Calculated properties

Task: estimate the HSE result for the (As(Ga) + H(i)) complex in zincblende gallium monoarsenide (in its lowest form at each charge).
Answer: E_f(strained) − E_f(unstrained) for q = -1 at E_F = E_VBM, hydrostatic ΔV/V_0 = -1.5% 94 meV, E_f(strained) − E_f(unstrained) for q = -1 at E_F = E_VBM, hydrostatic ΔV/V_0 = +1.5% -96 meV, formation energy relative to the unstrained crystal at -2% biaxial strain in the (001) plane, most stable orientation, defect charge -1, Fermi energy at the valence band edge 29 meV, formation energy relative to the unstrained crystal at +2% biaxial strain in the (001) plane, most stable orientation, defect charge -1, Fermi energy at the valence band edge -314 meV, E_form(ε = -1%) − E_form(ε = 0), uniaxial σ ∥ [110], q = -1, E_F = E_V, lowest-energy orientation -35 meV and E_form(ε = +1%) − E_form(ε = 0), uniaxial σ ∥ [110], q = -1, E_F = E_V, lowest-energy orientation -79 meV